Calculated properties

DD-r²SCAN predicts that a vacancy on the O sublattice next to a W-for-Hf substitution in monoclinic HfO2 in P21/c, No. 14 (4-fold Hf-coordinated O site, mean distance 2.20 Å, total magnetic moment 2 μB for q = +2 and 1 μB for q = +1, metastable configuration for q = +2) (remark: such values missed their lab check) has an energy released on relaxing charge state +2 from the equilibrium geometry of charge state +1 to its own of 1.10 eV, an electron–phonon coupling strength (Huang–Rhys factor) in charge state +2, from the geometry of charge state +1 of 41, an effective phonon energy ħΩ in charge state +2, along the +2/+1 configuration coordinate of 22 meV, an energy released on relaxing charge state +1 from the equilibrium geometry of charge state +2 to its own of 1.12 eV, an electron–phonon coupling strength (Huang–Rhys factor) in charge state +1, from the geometry of charge state +2 of 38 and an effective phonon energy ħΩ in charge state +1, along the +2/+1 configuration coordinate of 24 meV.
r2SCAN predicts that a N interstitial in cubic diamond (C) (net magnetization 0 μB (q = +1), 1 μB (q = 0)) (remark: such values missed their lab check) has an energy released on relaxing charge state +1 from the equilibrium geometry of charge state 0 to its own of 0.11 eV, an electron–phonon coupling strength (Huang–Rhys factor) in charge state +1, from the geometry of charge state 0 of 1.4, an effective phonon energy ħΩ in charge state +1, along the +1/0 configuration coordinate of 75 meV, an energy released on relaxing charge state 0 from the equilibrium geometry of charge state +1 to its own of 0.16 eV, an electron–phonon coupling strength (Huang–Rhys factor) in charge state 0, from the geometry of charge state +1 of 1.8 and an effective phonon energy ħΩ in charge state 0, along the +1/0 configuration coordinate of 88 meV.
DD-r²SCAN gives a vacancy on the Ga sublattice next to a Zr-for-Ga substitution in monoclinic Ga2O3 (Ga sites: CN = 4 to O, d_avg = 1.84 Å, and CN = 4 to O, d_avg = 1.84 Å, M = 1 μB (q = -1), 0 μB (q = -2), metastable at q = -1) (remark: it has rearranged away from the named sites; one charge is never the lowest (negative U); such values missed their lab check) an energy released on relaxing charge state -1 from the equilibrium geometry of charge state -2 to its own of 1.36 eV, an electron–phonon coupling strength (Huang–Rhys factor) in charge state -1, from the geometry of charge state -2 of 34, an effective phonon energy ħΩ in charge state -1, along the -1/-2 configuration coordinate of 35 meV, an energy released on relaxing charge state -2 from the equilibrium geometry of charge state -1 to its own of 1.47 eV, an electron–phonon coupling strength (Huang–Rhys factor) in charge state -2, from the geometry of charge state -1 of 34 and an effective phonon energy ħΩ in charge state -2, along the -1/-2 configuration coordinate of 38 meV.
DD-r²SCAN predicts that Cl on O's site in monoclinic ZrO2 in P21/c (on the O site with 3 Zr neighbours at a mean 2.09 Å, net spin 1 μB at charge 0 and 0 μB at charge -1) (remark: a lower electronic state was found; such values missed their lab check) has an energy released on relaxing charge state 0 from the equilibrium geometry of charge state -1 to its own of 0.65 eV, an electron–phonon coupling strength (Huang–Rhys factor) in charge state 0, from the geometry of charge state -1 of 13, an effective phonon energy ħΩ in charge state 0, along the 0/-1 configuration coordinate of 40 meV, an energy released on relaxing charge state -1 from the equilibrium geometry of charge state 0 to its own of 0.50 eV, an electron–phonon coupling strength (Huang–Rhys factor) in charge state -1, from the geometry of charge state 0 of 9.5 and an effective phonon energy ħΩ in charge state -1, along the 0/-1 configuration coordinate of 37 meV.
HSE06 gives Fe on Ga's site next to interstitial N in wurtzite GaN in P63mc (net spin 3 μB at charge +1 and 4 μB at charge 0, in a metastable form at charge +1) (remark: may be a broken-symmetry spin state; such values missed their lab check) an energy released on relaxing charge state +1 from the equilibrium geometry of charge state 0 to its own of 0.65 eV, an electron–phonon coupling strength (Huang–Rhys factor) in charge state +1, from the geometry of charge state 0 of 13, an effective phonon energy ħΩ in charge state +1, along the +1/0 configuration coordinate of 44 meV, an energy released on relaxing charge state 0 from the equilibrium geometry of charge state +1 to its own of 0.68 eV, an electron–phonon coupling strength (Huang–Rhys factor) in charge state 0, from the geometry of charge state +1 of 13 and an effective phonon energy ħΩ in charge state 0, along the +1/0 configuration coordinate of 47 meV.
HISS gives Sn on In's site next to Zn on Ga's site in InGaZnO4 in P2/m (with its cations ordered, on the In site with 6 O neighbours at a mean 2.19 Å, net spin 1 μB at charge +1 and 0 μB at charge 0) (remark: such values missed their lab check) an energy released on relaxing charge state +1 from the equilibrium geometry of charge state 0 to its own of 1.09 eV, an electron–phonon coupling strength (Huang–Rhys factor) in charge state +1, from the geometry of charge state 0 of 32, an effective phonon energy ħΩ in charge state +1, along the +1/0 configuration coordinate of 29 meV, an energy released on relaxing charge state 0 from the equilibrium geometry of charge state +1 to its own of 1.32 eV, an electron–phonon coupling strength (Huang–Rhys factor) in charge state 0, from the geometry of charge state +1 of 36 and an effective phonon energy ħΩ in charge state 0, along the +1/0 configuration coordinate of 33 meV.
HSE06 predicts that W on Al's site in wurtzite AlN in P63mc (net spin 3 μB at charge 0 and 4 μB at charge -1) (remark: the spin is unsure; such values missed their lab check) has an energy released on relaxing charge state 0 from the equilibrium geometry of charge state -1 to its own of 0.88 eV, an electron–phonon coupling strength (Huang–Rhys factor) in charge state 0, from the geometry of charge state -1 of 25, an effective phonon energy ħΩ in charge state 0, along the 0/-1 configuration coordinate of 29 meV, an energy released on relaxing charge state -1 from the equilibrium geometry of charge state 0 to its own of 0.68 eV, an electron–phonon coupling strength (Huang–Rhys factor) in charge state -1, from the geometry of charge state 0 of 21 and an effective phonon energy ħΩ in charge state -1, along the 0/-1 configuration coordinate of 25 meV.
HISS predicts that a Si antisite on the N site next to a Mg-for-Si substitution in β-Si3N4 in P63/m, No. 176 (N sublattice position coordinated by 3 Si atoms, mean separation 1.74 Å, total spin magnetization 0 μB (charge state +3), 1 μB (charge state +2)) (remark: it has rearranged away from the named sites; such values missed their lab check) has an energy released on relaxing charge state +3 from the equilibrium geometry of charge state +2 to its own of 1.10 eV and an energy released on relaxing charge state +2 from the equilibrium geometry of charge state +3 to its own of 1.21 eV.
DD-r²SCAN predicts that a Co-for-La substitution in A-La2O3 (net magnetization 5 μB (q = +1), 4 μB (q = 0)) (remark: such values missed their lab check) has an energy released on relaxing charge state +1 from the equilibrium geometry of charge state 0 to its own of 1.11 eV, an electron–phonon coupling strength (Huang–Rhys factor) in charge state +1, from the geometry of charge state 0 of 28, an effective phonon energy ħΩ in charge state +1, along the +1/0 configuration coordinate of 34 meV, an energy released on relaxing charge state 0 from the equilibrium geometry of charge state +1 to its own of 1.16 eV, an electron–phonon coupling strength (Huang–Rhys factor) in charge state 0, from the geometry of charge state +1 of 31 and an effective phonon energy ħΩ in charge state 0, along the +1/0 configuration coordinate of 33 meV.
HISS predicts that a vacancy on the O sublattice next to an Y-for-Zr substitution in ordered Hf0.5Zr0.5O2 in Pc, No. 7 (O site, 1 Hf + 2 Zr neighbours at a mean 2.11 Å, net moment 0 μB at charge +1 and 1 μB at charge 0) (remark: such values missed their lab check) has an energy released on relaxing charge state +1 from the equilibrium geometry of charge state 0 to its own of 1.25 eV, an electron–phonon coupling strength (Huang–Rhys factor) in charge state +1, from the geometry of charge state 0 of 37, an effective phonon energy ħΩ in charge state +1, along the +1/0 configuration coordinate of 29 meV, an energy released on relaxing charge state 0 from the equilibrium geometry of charge state +1 to its own of 1.28 eV, an electron–phonon coupling strength (Huang–Rhys factor) in charge state 0, from the geometry of charge state +1 of 36 and an effective phonon energy ħΩ in charge state 0, along the +1/0 configuration coordinate of 30 meV.
HISS predicts that Mg on Al's site in alpha-Al2O3 in R-3c (net spin 2 μB at charge +1 and 1 μB at charge 0) (remark: from an extrapolated curve; such values missed their lab check) has an energy released on relaxing charge state +1 from the equilibrium geometry of charge state 0 to its own of 1.55 eV and an electron–phonon coupling strength (Huang–Rhys factor) in charge state +1, from the geometry of charge state 0 of 25.
DD-r²SCAN gives an In antisite on the P site in InP (net magnetization 2 μB (q = +2), 3 μB (q = +1)) (remark: the spin is unsure; such values missed their lab check) an energy released on relaxing charge state +2 from the equilibrium geometry of charge state +1 to its own of 0.22 eV, an electron–phonon coupling strength (Huang–Rhys factor) in charge state +2, from the geometry of charge state +1 of 21, an effective phonon energy ħΩ in charge state +2, along the +2/+1 configuration coordinate of 9 meV, an energy released on relaxing charge state +1 from the equilibrium geometry of charge state +2 to its own of 0.42 eV, an electron–phonon coupling strength (Huang–Rhys factor) in charge state +1, from the geometry of charge state +2 of 26 and an effective phonon energy ħΩ in charge state +1, along the +2/+1 configuration coordinate of 16 meV.
r2SCAN predicts that an O interstitial next to a N interstitial in Si (net magnetization 0 μB (q = +1), 1 μB (q = 0)) (remark: one charge is never the lowest (negative U); such values missed their lab check) has an energy released on relaxing charge state +1 from the equilibrium geometry of charge state 0 to its own of 0.70 eV.
DD-r²SCAN gives a vacancy on the As sublattice next to a C-for-As substitution in GaAs (net magnetization 1 μB (q = +1), 0 μB (q = 0)) (remark: one charge is never the lowest (negative U); such values missed their lab check) an energy released on relaxing charge state 0 from the equilibrium geometry of charge state +1 to its own of 0.66 eV.
HSE06 gives Cu on Al's site in rhombohedral LaAlO3 in R-3c (net spin 1 μB at charge +1 and 2 μB at charge 0) (remark: from an extrapolated curve; such values missed their lab check) an energy released on relaxing charge state +1 from the equilibrium geometry of charge state 0 to its own of 0.74 eV and an electron–phonon coupling strength (Huang–Rhys factor) in charge state +1, from the geometry of charge state 0 of 17.
HSE06 predicts that a vacancy of Si next to interstitial F in 4H-SiC in P63mc (on the quasi-cubic site of Si, net spin 2 μB at charge -1 and 1 μB at charge -2) (remark: the spin is unsure; such values missed their lab check) has an energy released on relaxing charge state -1 from the equilibrium geometry of charge state -2 to its own of 0.35 eV, an electron–phonon coupling strength (Huang–Rhys factor) in charge state -1, from the geometry of charge state -2 of 8.0, an effective phonon energy ħΩ in charge state -1, along the -1/-2 configuration coordinate of 36 meV, an energy released on relaxing charge state -2 from the equilibrium geometry of charge state -1 to its own of 0.41 eV, an electron–phonon coupling strength (Huang–Rhys factor) in charge state -2, from the geometry of charge state -1 of 7.5 and an effective phonon energy ħΩ in charge state -2, along the -1/-2 configuration coordinate of 48 meV.
DD-r²SCAN gives an O interstitial next to the vacancy in Ge (net magnetization 1 μB (q = -1), 0 μB (q = -2)) (remark: such values missed their lab check) an energy released on relaxing charge state -1 from the equilibrium geometry of charge state -2 to its own of 0.12 eV, an electron–phonon coupling strength (Huang–Rhys factor) in charge state -1, from the geometry of charge state -2 of 9.6, an effective phonon energy ħΩ in charge state -1, along the -1/-2 configuration coordinate of 13 meV, an energy released on relaxing charge state -2 from the equilibrium geometry of charge state -1 to its own of 0.12 eV, an electron–phonon coupling strength (Huang–Rhys factor) in charge state -2, from the geometry of charge state -1 of 9.6 and an effective phonon energy ħΩ in charge state -2, along the -1/-2 configuration coordinate of 12 meV.
HISS gives a C-for-O substitution in bixbyite In2O3 in Ia-3, No. 206 (net magnetization 0 μB (q = +6), 1 μB (q = +5)) (remark: it has rearranged away from the named sites; one charge is never the lowest (negative U); an unsure charge correction; such values missed their lab check) an energy released on relaxing charge state +6 from the equilibrium geometry of charge state +5 to its own of 0.91 eV, an electron–phonon coupling strength (Huang–Rhys factor) in charge state +6, from the geometry of charge state +5 of 34, an effective phonon energy ħΩ in charge state +6, along the +6/+5 configuration coordinate of 22 meV and an effective phonon energy ħΩ in charge state +5, along the +6/+5 configuration coordinate of 19 meV.
HSE06 gives Ir on Ge's site in rutile GeO2 in P42/mnm (net spin 2 μB at charge +1 and 1 μB at charge 0) (remark: such values missed their lab check) an energy released on relaxing charge state +1 from the equilibrium geometry of charge state 0 to its own of 0.72 eV, an electron–phonon coupling strength (Huang–Rhys factor) in charge state +1, from the geometry of charge state 0 of 9.4, an effective phonon energy ħΩ in charge state +1, along the +1/0 configuration coordinate of 68 meV, an energy released on relaxing charge state 0 from the equilibrium geometry of charge state +1 to its own of 0.73 eV, an electron–phonon coupling strength (Huang–Rhys factor) in charge state 0, from the geometry of charge state +1 of 9.5 and an effective phonon energy ħΩ in charge state 0, along the +1/0 configuration coordinate of 69 meV.
HSE06 predicts that a Fe-for-Ti substitution in anatase TiO2 in I41/amd, No. 141 (net magnetization 4 μB (q = 0), 5 μB (q = -1)) (remark: such values missed their lab check) has an energy released on relaxing charge state 0 from the equilibrium geometry of charge state -1 to its own of 1.09 eV, an electron–phonon coupling strength (Huang–Rhys factor) in charge state 0, from the geometry of charge state -1 of 21, an effective phonon energy ħΩ in charge state 0, along the 0/-1 configuration coordinate of 45 meV, an energy released on relaxing charge state -1 from the equilibrium geometry of charge state 0 to its own of 1.22 eV, an electron–phonon coupling strength (Huang–Rhys factor) in charge state -1, from the geometry of charge state 0 of 27 and an effective phonon energy ħΩ in charge state -1, along the 0/-1 configuration coordinate of 39 meV.
HSE06 gives a P-for-Se substitution in ZnSe (net magnetization 1 μB (q = 0), 0 μB (q = -1)) (remark: from an extrapolated curve; such values missed their lab check) an energy released on relaxing charge state 0 from the equilibrium geometry of charge state -1 to its own of 0.25 eV and an electron–phonon coupling strength (Huang–Rhys factor) in charge state 0, from the geometry of charge state -1 of 15.
DD-r²SCAN gives Pt on Zn's site in wurtzite ZnO in P63mc (net spin 0 μB at charge 0 and 1 μB at charge -1, in a metastable form at charge 0) (remark: a lower electronic state was found; such values missed their lab check) an energy released on relaxing charge state 0 from the equilibrium geometry of charge state -1 to its own of 0.89 eV, an electron–phonon coupling strength (Huang–Rhys factor) in charge state 0, from the geometry of charge state -1 of 30, an effective phonon energy ħΩ in charge state 0, along the 0/-1 configuration coordinate of 25 meV, an energy released on relaxing charge state -1 from the equilibrium geometry of charge state 0 to its own of 1.04 eV, an electron–phonon coupling strength (Huang–Rhys factor) in charge state -1, from the geometry of charge state 0 of 36 and an effective phonon energy ħΩ in charge state -1, along the 0/-1 configuration coordinate of 25 meV.
HISS gives Cr on Si's site in Si2N2O in Cmc21 (net spin 3 μB at charge -1 and 4 μB at charge -2) (remark: such values missed their lab check) an energy released on relaxing charge state -1 from the equilibrium geometry of charge state -2 to its own of 1.08 eV, an electron–phonon coupling strength (Huang–Rhys factor) in charge state -1, from the geometry of charge state -2 of 18, an effective phonon energy ħΩ in charge state -1, along the -1/-2 configuration coordinate of 53 meV, an energy released on relaxing charge state -2 from the equilibrium geometry of charge state -1 to its own of 1.03 eV, an electron–phonon coupling strength (Huang–Rhys factor) in charge state -2, from the geometry of charge state -1 of 19 and an effective phonon energy ħΩ in charge state -2, along the -1/-2 configuration coordinate of 47 meV.